| formula | symmetry | theory | remark | result |
|---|---|---|---|---|
| P4/mmm Sr2Nb5O9(001) on Pbam PbZrO3(001) | - | r2SCAN+rVV10 | - | shortest distance across 2.07 Å; interface dipole -1.06 eV |
| cubic Ca3SnO(110)/cubic CsCl(110) interface | - | r2SCAN+rVV10 with HSE06 band edges | - | valence offset (film less substrate) 5.99 eV; conduction offset (film less substrate) -0.359 eV |
| rhombohedral RbHoSe2(10-14) with an antifluorite Mg2Si(110) overlayer | - | r2SCAN+rVV10 | - | work of separation 0.802 J/m²; shortest distance across 2.71 Å; interface dipole 1.50 eV |
| Bi2SeS2 | R-3m | r2SCAN+D4 | - | net magnetic moment 0.00 μB/atom |
| a-SiO2/a-HfO2 (oxide layer: 75% Nd + 25% Hg) | - | r²SCAN | a learned potential made the glass | threshold shift -0.796 V; added thickness 2.65 Å; energy per cation from its crystalline oxide -0.220 eV |
| tetragonal Bi2O2Te(112) with an orthorhombic BaGeO3(001) overlayer | - | r2SCAN+rVV10 | - | work of separation 0.701 J/m²; shortest distance across 2.34 Å; interface dipole -1.44 eV |
| film of Cd(0001) on NbN(001) | - | r2SCAN+rVV10 | - | work of separation 1.16 J/m²; work of adhesion (at most twice the metal's surface energy) 0.919 J/m²; contact angle 0 degrees; spacing 2.68 Å |
| hexagonal InN(10-10) with an orthorhombic Pd2B(101) overlayer | - | r2SCAN+rVV10 | this method failed a lab check: work of separation | work of separation 2.28 J/m² |
| cubic BaF2(110)/c-BN(110) interface | - | r2SCAN+rVV10 with HSE06 band edges | - | valence offset (film less substrate) -2.87 eV; conduction offset (film less substrate) 0.169 eV |
| tetragonal CaHI(001)/TiO2(100) [P42/mnm] interface | - | r2SCAN+rVV10 with HSE06 band edges | - | valence offset (film less substrate) 1.85 eV; conduction offset (film less substrate) 2.38 eV |
| rhombohedral Ba3As2O8(0001) with a cubic LaB6(111) overlayer | - | r2SCAN+rVV10 | - | shortest distance across 2.63 Å; interface dipole 2.03 eV |
| tetragonal TaO2(101) with a tetragonal Mo5Ge3(101) overlayer, coincidence cell 2 | - | r2SCAN+rVV10 | - | work of separation 2.58 J/m²; shortest distance across 2.10 Å; contact potential 1.19 eV |
| orthorhombic CrSBr(001)/orthorhombic Si2N2O(100) interface, coincidence cell 2 | - | r2SCAN+rVV10 with HSE06 band edges | - | valence offset (film less substrate) 1.35 eV; conduction offset (film less substrate) -3.57 eV |
| hexagonal MoSe2(0001) with a zircon-type HfSiO4(100) overlayer | - | r2SCAN+rVV10 | - | work of separation 0.387 J/m²; shortest distance across 3.03 Å; interface dipole 0.203 eV |
| GaSe(0001) [P63/mmc] with a tetragonal K2HgO2(001) overlayer | - | r2SCAN+rVV10 | - | work of separation 0.202 J/m²; shortest distance across 3.39 Å; interface dipole -0.783 eV |
| trigonal Te(10-10) with a tetragonal InGaSb2(001) [zincblende (100)] overlayer | - | r2SCAN+rVV10 | - | work of separation 0.442 J/m²; shortest distance across 2.86 Å; interface dipole -0.184 eV |
| In0.9375Ga0.0625As/In0.8125Al0.1875As on InAs(001) | - | HSE06 with spin–orbit coupling | - | electron barrier from the first layer into the second 0.246 eV; hole barrier from the first layer into the second 0.0661 eV; calculated first layer's gap 0.277 eV; calculated second layer's gap 0.589 eV |
| tetragonal SrO2(001)/monoclinic BiVO4(010) interface | - | r2SCAN+rVV10 with HSE06 band edges | - | valence offset (film less substrate) 1.16 eV; conduction offset (film less substrate) 2.73 eV |
| vertical YOBr/antimonene heterostructure of monolayers | - | HSE06 with r2SCAN's spin-orbit shift | - | calculated lower sheet's gap 1.47 eV; calculated upper sheet's gap 5.89 eV |
| rhombohedral ZnGeO3(0001)/cubic CdS(111)A interface | - | r2SCAN+rVV10 with HSE06 band edges | - | valence offset (film less substrate) -1.29 eV; conduction offset (film less substrate) 1.06 eV |
| rhombohedral NaRhO2(10-14) with a tetragonal Ag2BaGeS4(110) overlayer | - | r2SCAN+rVV10 | - | work of separation 0.901 J/m²; shortest distance across 2.17 Å; interface dipole 0.138 eV |
| Fm-3m LaP(100) on P3121 BiPO4(10-10) | - | r2SCAN+rVV10 | - | shortest distance across 2.35 Å |
| WC-type MoP(10-11) contact to wurtz-stannite Cu2CdSiSe4(110) | - | r2SCAN+rVV10 with HSE06 band edges | this method failed a lab check: a barrier's change between two metals on one substrate | electron barrier 0.276 eV; hole barrier 1.30 eV |
| trigonal Ag2F(01-11) contact to hexagonal ZnS(10-10) | - | r2SCAN+rVV10 with HSE06 band edges | this method failed a lab check: a barrier's change between two metals on one substrate | electron barrier 2.00 eV; hole barrier 1.44 eV |
| orthorhombic Ge2ON2(010) with a hexagonal WB2(0001) overlayer | - | r2SCAN+rVV10 | this method failed a lab check: work of separation | work of separation 4.53 J/m² |
| tetragonal ZnGeAs2(100)/tetragonal Ba2HfS4(001) interface | - | r2SCAN+rVV10 with HSE06 band edges | - | valence offset (film less substrate) 1.99 eV; conduction offset (film less substrate) 1.39 eV |
| Fm-3m TiN(100) on P-42m AgIn5Se8(001) | - | r2SCAN+rVV10 | - | shortest distance across 2.45 Å; interface dipole -1.65 eV |
| TaN(11-20) [P-6m2] contact to palmierite-type Ba3P2O8(0001) | - | r2SCAN+rVV10 with HSE06 band edges | this method failed a lab check: a barrier's change between two metals on one substrate | electron barrier 1.77 eV; hole barrier 5.29 eV |
| In0.125Al0.875N/Al0.75Ga0.25N on AlN(0001) | - | HSE06 with spin–orbit coupling | this method failed a lab check: barrier for holes | hole barrier from the first layer into the second 0.213 eV |
| tetragonal PrSF(001)/orthorhombic BaTiO3(100) interface | - | r2SCAN+rVV10 with HSE06 band edges | 4f levels left out | valence offset (film less substrate) 0.332 eV; conduction offset (film less substrate) -1.11 eV |
| antifluorite Ir2P(100) with a hexagonal Ti(10-11) overlayer, coincidence cell 2 | - | r2SCAN+rVV10 | - | work of separation 7.33 J/m²; shortest distance across 2.41 Å; contact potential -0.996 eV |
| cubic K2SnCl6(100) with a M'-GdTaO4(11-1) overlayer | - | r2SCAN+rVV10 | - | work of separation 0.334 J/m²; shortest distance across 2.66 Å; interface dipole 1.41 eV |